Calculated properties

| Compound | Symmetry | Case | Theory | Remark | Result |
|---|---|---|---|---|---|
| Fe1 Mn1 Ni1 Pt1 | No. 99 | - | LDA | not the ground state | DOS within ~0.2 eV of E_F 1.409 states/eV per atom; ⟨v_F⟩ 2.005 10⁵ m/s; spin polarization P close to the Fermi level -72.27 %; maximum site-projected spin moment 3.501 μB |
| Fe1 Ge1 Mn1 | No. 194 | - | LDA | - | DOS within ~0.2 eV of E_F 0.783 states/eV per atom; spin polarization P close to the Fermi level 2.17 %; maximum site-projected spin moment 2.142 μB |
| Au1 In3 Sr1 | No. 107 | - | TM | - | DOS within ~0.2 eV of E_F 0.392 states/eV per atom |
| Ni3 Sn4 | No. 12 | -1.2% [100] uniaxial strain | r2SCAN | doubtful: the average over energy may be far from the value at the Fermi level itself, and can even change the other way | DOS within ~0.2 eV of E_F 0.387 states/eV per atom |
| AgIn8 | I4/mmm | at 6 GPa | OFR2 | - | DOS within ~0.2 eV of E_F 0.399 states/eV per atom |
| SrZnSn | P-6m2 | - | r²SCAN+D3(BJ)-ATM | - | DOS within ~0.2 eV of E_F 0.369 states/eV per atom |
| MoPt4 | I4/m | +2.4% biaxial strain in the (001) plane | PBEsol | - | DOS within ~0.2 eV of E_F 0.911 states/eV per atom; strain energy 19.49 meV/atom; mean in-plane normal stress in the tension-positive convention 8.363 GPa |
| Cu1 Mn4 V5 | No. 123 | pressure: 3 GPa | PBEsol | - | DOS within ~0.2 eV of E_F 0.567 states/eV per atom |
| As1 In2 Ni3 | No. 166 | at the lattice parameters of Mg2Ni3As | PBEsol | - | DOS within ~0.2 eV of E_F 0.480 states/eV per atom |
| Pt1 S4 Ta1 | No. 10 | - | rVV10 | - | DOS within ~0.2 eV of E_F 0.574 states/eV per atom; VRH shear modulus G 18.01 GPa; E_Hill 47.33 GPa; isotropic Poisson ratio (VRH) 0.314 |
| CoPdNi2Si4 | Pm | -1.5% biaxial strain in the (001) plane | HSE06 | - | DOS within ~0.2 eV of E_F 0.155 states/eV per atom |
| ZrNbCr2Ge2 | P4mm | - | r2SCAN | - | DOS within ~0.2 eV of E_F 0.929 states/eV per atom; spin polarization P close to the Fermi level 48.72 %; maximum site-projected spin moment 1.041 μB |
| Fe3 Ir1 | No. 194 | biaxially strained by +3% in the (0001) plane | WC | - | DOS within ~0.2 eV of E_F 1.321 states/eV per atom |
| NbMnAs | P-62m | - | v2-sregTM | not the ground state | DOS within ~0.2 eV of E_F 0.504 states/eV per atom; spin polarization P close to the Fermi level 5.53 %; maximum site-projected spin moment 1.437 μB |
| Mg2Co2Pb | P4/mbm | - | LDA | - | DOS within ~0.2 eV of E_F 0.749 states/eV per atom; spin polarization P close to the Fermi level 13.71 %; maximum site-projected spin moment 0.529 μB |
| Mo5 Ta2 | No. 166 | biaxially strained by +2% in the (10-10) plane | mBEEF | - | DOS within ~0.2 eV of E_F 0.468 states/eV per atom |
| Mo4NiGaC2 | P-6m2 | on the lattice of V4NiGaC2 | PBEsol | - | DOS within ~0.2 eV of E_F 0.819 states/eV per atom |
| Ga2 Pb1 Pt2 | No. 194 | at the lattice parameters of Pt2PbSi2 | BEEF-vdW | - | DOS within ~0.2 eV of E_F 0.363 states/eV per atom |
| C5 Nb1 Si3 Ta1 | No. 156 | [1-100] axis strained by +2%, remaining dimensions unchanged | BEEF-vdW | - | DOS within ~0.2 eV of E_F 0.345 states/eV per atom; strain energy 5.545 meV/atom; stress along the uniaxial loading direction (positive for tension) 7.457 GPa |
| Au2 Ti1 Zn1 | No. 123 | at the lattice parameters of TiAu2Al | WC | - | DOS within ~0.2 eV of E_F 0.637 states/eV per atom; ⟨v_F⟩ 5.042 10⁵ m/s; spin polarization P close to the Fermi level 21.72 %; maximum site-projected spin moment 0.561 μB |
| In2AlAs2Sb | P-3m1 | -1.5% biaxial strain in the (0001) plane, other dimensions held | r2SCAN | - | DOS within ~0.2 eV of E_F 0.390 states/eV per atom; strain energy 5.266 meV/atom; mean in-plane normal stress in the tension-positive convention -2.548 GPa |
| Mn1 Mo2 | No. 139 | - | LDA (VWN) | not the ground state | DOS within ~0.2 eV of E_F 1.273 states/eV per atom; ⟨v_F⟩ 3.287 10⁵ m/s; spin polarization P close to the Fermi level 43.75 %; maximum site-projected spin moment 1.487 μB |
| Ag4 Ba2 Ge3 In1 | No. 115 | at the lattice parameters of Ba2Ag4InSn3 | r²SCAN+rVV10+SOC | - | DOS within ~0.2 eV of E_F 0.503 states/eV per atom |
| sudovikovite (platinum diselenide) | - | biaxially strained by +1.5% in the (0001) plane | r²SCAN+D3(BJ) | - | DOS within ~0.2 eV of E_F 0.215 states/eV per atom; ⟨v_F⟩ 3.836 10⁵ m/s; strain energy 4.984 meV/atom; mean in-plane normal stress in the tension-positive convention 2.541 GPa |